RbVO$_3$ (rubidium metavanadate) (Pbcm, no. 57) / r2SCAN / mean surface energy of the equilibrium morphology: 0.30 J/m2 / fractional area of the dominant set of symmetry-equivalent faces on the Wulff polyhedron: 48 % / Wulff shape flatness: 1.09 / equilibrium crystal shape (ECS) elongation: 1.69 / sphericity Ψ of the equilibrium particle shape: 0.87 / E$_f$ of a 5 nm nanoparticle: -2.498 eV per atom
BiPtTe (P2$_1$/m, no. 11) / r2SCAN+D4 / mean surface energy of the equilibrium morphology: 0.58 J/m2 / fractional area of the dominant set of symmetry-equivalent faces on the Wulff polyhedron: 36 % / Wulff shape flatness: 1.77 / equilibrium crystal shape (ECS) elongation: 1.16 / sphericity Ψ of the equilibrium particle shape: 0.86 / E$_f$ of a 5 nm nanoparticle: -0.211 eV per atom
LaTh$_3$Ru$_4$ (P2$_1$/m, no. 11) / r2SCAN / mean surface energy of the equilibrium morphology: 1.02 J/m2 / fractional area of the dominant set of symmetry-equivalent faces on the Wulff polyhedron: 38 % / Wulff shape flatness: 1.57 / equilibrium crystal shape (ECS) elongation: 1.05 / sphericity Ψ of the equilibrium particle shape: 0.88 / E$_f$ of a 5 nm nanoparticle: -0.240 eV per atom
InAsSe$_3$ (R$\bar{3}$, no. 148) / r2SCAN+rVV10 / mean surface energy of the equilibrium morphology: 0.23 J/m2 / fractional area of the dominant set of symmetry-equivalent faces on the Wulff polyhedron: 36 % / Wulff shape flatness: 1.45 / equilibrium crystal shape (ECS) elongation: 1 / sphericity Ψ of the equilibrium particle shape: 0.92 / E$_f$ of a 5 nm nanoparticle: -0.257 eV per atom
TlV$_3$O$_8$ (P2$_1$/m, no. 11) / r2SCAN / mean surface energy of the equilibrium morphology: 0.25 J/m2 / fractional area of the dominant set of symmetry-equivalent faces on the Wulff polyhedron: 45 % / Wulff shape flatness: 2.65 / equilibrium crystal shape (ECS) elongation: 1.01 / sphericity Ψ of the equilibrium particle shape: 0.79 / E$_f$ of a 5 nm nanoparticle: -2.305 eV per atom
CsMg$_5$H$_{11}$ (P2$_1$, no. 4) / r2SCAN+rVV10 / mean surface energy of the equilibrium morphology: 0.27 J/m2 / fractional area of the dominant set of symmetry-equivalent faces on the Wulff polyhedron: 61 % / Wulff shape flatness: 2.89
Cr5S8 (C2/m) / r2SCAN / mean surface energy of the equilibrium morphology: 0.49 J/m2 / fractional area of the dominant set of symmetry-equivalent faces on the Wulff polyhedron: 41 % / Wulff shape flatness: 1.3 / equilibrium crystal shape (ECS) elongation: 1.46 / sphericity Ψ of the equilibrium particle shape: 0.84 / E$_f$ of a 5 nm nanoparticle: -0.875 eV per atom
KCa$_4$Hg$_2$GaC$_{16}$ (P$\bar{3}$m1, no. 164) / r2SCAN+rVV10 / mean surface energy of the equilibrium morphology: 0.69 J/m2 / fractional area of the dominant set of symmetry-equivalent faces on the Wulff polyhedron: 68 % / Wulff shape flatness: 5.14 / equilibrium crystal shape (ECS) elongation: 1 / sphericity Ψ of the equilibrium particle shape: 0.61 / E$_f$ of a 5 nm nanoparticle: -0.020 eV per atom
AlN (aluminum nitride) (P4$_2$/mnm, no. 136) / r2SCAN / mean surface energy of the equilibrium morphology: 2.07 J/m2 / fractional area of the dominant set of symmetry-equivalent faces on the Wulff polyhedron: 56 % / Wulff shape flatness: 1 / equilibrium crystal shape (ECS) elongation: 1.46 / sphericity Ψ of the equilibrium particle shape: 0.87 / E$_f$ of a 5 nm nanoparticle: -1.406 eV per atom
Zr$_5$Cd$_4$PbB$_8$ (P$\bar{6}$m2, no. 187) / r2SCAN / mean surface energy of the equilibrium morphology: 0.69 J/m2 / fractional area of the dominant set of symmetry-equivalent faces on the Wulff polyhedron: 75 % / equilibrium crystal shape (ECS) elongation: 1
calcium metaborate(I) / PBEsol / mean surface energy of the equilibrium morphology: 0.57 J/m2 / fractional area of the dominant set of symmetry-equivalent faces on the Wulff polyhedron: 39 % / Wulff shape flatness: 1.81 / equilibrium crystal shape (ECS) elongation: 1.13 / sphericity Ψ of the equilibrium particle shape: 0.82 / E$_f$ of a 5 nm nanoparticle: -2.704 eV per atom
Y$_5$N$_4$F$_2$ (P$\bar{3}$m1, no. 164) / r2SCAN+rVV10 / mean surface energy of the equilibrium morphology: 0.74 J/m2 / fractional area of the dominant set of symmetry-equivalent faces on the Wulff polyhedron: 62 % / Wulff shape flatness: 3.72 / equilibrium crystal shape (ECS) elongation: 1 / sphericity Ψ of the equilibrium particle shape: 0.66 / E$_f$ of a 5 nm nanoparticle: -2.463 eV per atom
Sc$_2$Te$_3$ (scandium(III) telluride) (P2$_1$/m, no. 11) / r2SCAN+rVV10 / mean surface energy of the equilibrium morphology: 0.47 J/m2 / fractional area of the dominant set of symmetry-equivalent faces on the Wulff polyhedron: 27 % / Wulff shape flatness: 1.5 / equilibrium crystal shape (ECS) elongation: 1.08 / sphericity Ψ of the equilibrium particle shape: 0.87 / E$_f$ of a 5 nm nanoparticle: -1.292 eV per atom
Rb$_3$TaTe$_4$ (Pnma, no. 62) / r2SCAN+rVV10 / mean surface energy of the equilibrium morphology: 0.25 J/m2 / fractional area of the dominant set of symmetry-equivalent faces on the Wulff polyhedron: 34 % / Wulff shape flatness: 1.02 / equilibrium crystal shape (ECS) elongation: 1.08 / sphericity Ψ of the equilibrium particle shape: 0.95 / E$_f$ of a 5 nm nanoparticle: -0.896 eV per atom
CsLiSn$_2$ (P$\bar{1}$, no. 2) / r2SCAN+rVV10 / mean surface energy of the equilibrium morphology: 0.25 J/m2 / fractional area of the dominant set of symmetry-equivalent faces on the Wulff polyhedron: 26 % / Wulff shape flatness: 1.01 / equilibrium crystal shape (ECS) elongation: 1.19 / sphericity Ψ of the equilibrium particle shape: 0.90 / E$_f$ of a 5 nm nanoparticle: -0.278 eV per atom
LiVW$_3$S$_8$ (P6$_3$/mmc, no. 194), face: (0 0 1) / r2SCAN / mean surface energy of the equilibrium morphology: 0.44 J/m2 / fractional area of the dominant set of symmetry-equivalent faces on the Wulff polyhedron: 69 % / Wulff shape flatness: 6.12 / equilibrium crystal shape (ECS) elongation: 1 / E$_f$ of a 5 nm nanoparticle: -0.930 eV per atom / area fraction of {0001} facets in the Wulff shape: 69 %
NaY$_3$C$_2$ (P6$_3$/mmc, no. 194) / r2SCAN / mean surface energy of the equilibrium morphology: 0.66 J/m2 / fractional area of the dominant set of symmetry-equivalent faces on the Wulff polyhedron: 52 % / Wulff shape flatness: 2.24 / equilibrium crystal shape (ECS) elongation: 1 / sphericity Ψ of the equilibrium particle shape: 0.80 / E$_f$ of a 5 nm nanoparticle: -0.190 eV per atom
Hf$_3$Ti$_3$BTe$_2$ (P$\bar{6}$2m, no. 189) / r2SCAN / mean surface energy of the equilibrium morphology: 1.15 J/m2 / fractional area of the dominant set of symmetry-equivalent faces on the Wulff polyhedron: 60 % / Wulff shape flatness: 1 / equilibrium crystal shape (ECS) elongation: 1.51 / sphericity Ψ of the equilibrium particle shape: 0.92 / E$_f$ of a 5 nm nanoparticle: -0.353 eV per atom
CsNb$_{30}$C$_{15}$O$_6$ (P$\bar{3}$1m, no. 162), face: (2 -1 5) / r2SCAN / mean surface energy of the equilibrium morphology: 0.68 J/m2 / fractional area of the dominant set of symmetry-equivalent faces on the Wulff polyhedron: 78 % / Wulff shape flatness: 7.26 / equilibrium crystal shape (ECS) elongation: 1 / sphericity Ψ of the equilibrium particle shape: 0.50 / E$_f$ of a 5 nm nanoparticle: -0.845 eV per atom
K$_5$As$_4$ (C2/m, no. 12) / PBEsol / mean surface energy of the equilibrium morphology: 0.27 J/m2 / fractional area of the dominant set of symmetry-equivalent faces on the Wulff polyhedron: 27 % / Wulff shape flatness: 1.55 / equilibrium crystal shape (ECS) elongation: 1.23 / sphericity Ψ of the equilibrium particle shape: 0.86 / E$_f$ of a 5 nm nanoparticle: -0.353 eV per atom
ScZr$_2$Ti$_2$N$_4$ (C2/m, no. 12) / r2SCAN / mean surface energy of the equilibrium morphology: 1.66 J/m2 / fractional area of the dominant set of symmetry-equivalent faces on the Wulff polyhedron: 66 % / Wulff shape flatness: 1.04 / equilibrium crystal shape (ECS) elongation: 1.06 / sphericity Ψ of the equilibrium particle shape: 0.82 / E$_f$ of a 5 nm nanoparticle: -1.668 eV per atom
LuB (Cmcm, no. 63) / r2SCAN / mean surface energy of the equilibrium morphology: 1.36 J/m2 / fractional area of the dominant set of symmetry-equivalent faces on the Wulff polyhedron: 35 % / Wulff shape flatness: 1.69 / equilibrium crystal shape (ECS) elongation: 1.15 / sphericity Ψ of the equilibrium particle shape: 0.88 / E$_f$ of a 5 nm nanoparticle: -0.276 eV per atom
Ti6Sn2N (Fm-3m), face: (1 0 0) / r2SCAN / mean surface energy of the equilibrium morphology: 1.57 J/m2 / fractional area of the dominant set of symmetry-equivalent faces on the Wulff polyhedron: 63 % / Wulff shape flatness: 1 / equilibrium crystal shape (ECS) elongation: 1 / sphericity Ψ of the equilibrium particle shape: 0.93 / E$_f$ of a 5 nm nanoparticle: -0.509 eV per atom
CsBaBi2Nb3O12 (R32) / PBEsol (remark: with most of the surface rearranged) / mean surface energy of the equilibrium morphology: 0.29 J/m2 / fractional area of the dominant set of symmetry-equivalent faces on the Wulff polyhedron: 49 % / Wulff shape flatness: 3.08 / equilibrium crystal shape (ECS) elongation: 1 / sphericity Ψ of the equilibrium particle shape: 0.76 / E$_f$ of a 5 nm nanoparticle: -2.266 eV per atom